amorphous InGaZnO4 of low density (4.75 g/cm³), In atom (bonded to 5 O; 3.35 Å from the defect) at an O vacancy (charge +2; the missing O was bonded to 1 In, 1 Ga and 1 Zn; nearest metals Ga at 2.1 Å, In at 2.5 Å, Zn at 2.5 Å, In at 3.3 Å and Ga at 3.4 Å)
functional: HSE06 on r2SCAN geometries
remark: such values missed their lab check, which had only other elements; a learned potential made the glass
quadrupole coupling C_Q of ¹¹⁵In: -149 MHz